Computed values

1. CsHg2GaTe4 (I222), (001) surface, 14.1 Å film: DFT (PBEsol) surface energy 0.12 J/m²
2. PtCoFe2(100) surface (I-4m2, No. 119), 5.4 Å thin film: HISS (remark: doubtful: it includes the strain energy of another functional's geometry) surface energy 1.43 J/m²
3. ordered Na0.8Li0.2I(100) surface (Immm, No. 71), 8.9 Å thin film: hybrid DFT (HSE06) surface energy 0.18 J/m²
4. Ni2ZrMg(110) surface (Fm-3m, No. 225), 6.6 Å thin film: DFT (PBEsol) surface energy 1.66 J/m²
5. Ag6Pd7(10-11) surface (R-3m, No. 166), 13.3 Å thin film: PET-MAD-S 1.6 (machine-learned potential) surface energy 1.19 J/m²
6. Ti6C2N(001) surface (P4_2/mnm, No. 136), 9.2 Å thin film: hybrid DFT (HSE06) (remark: doubtful: it includes the strain energy of another functional's geometry) surface energy 3.24 J/m²
7. HfMoN2 (P-6m2), (11-20) surface, 4.4 Å film: DFT (PBEsol) surface energy 2.58 J/m²
8. Zn2HgSe2Te(11-20) surface (P3m1, No. 156), 8.4 Å thin film: DFT (r2SCAN) surface energy 0.24 J/m²